Simulation summary

| Formula | Space group | Functional | Result |
|---|---|---|---|
| monoclinic Ba3Rh4In2 | C2/m | r2SCAN | stiffness coefficient c11 78.0 GPa; stiffness coefficient c12 38.4 GPa; stiffness coefficient c13 41.7 GPa; stiffness coefficient c22 122 GPa; stiffness coefficient c23 56.4 GPa; stiffness coefficient c33 84.5 GPa |
| In2ZrS3 | P21/m | r2SCAN+rVV10 | stiffness coefficient c46 -4.7 GPa |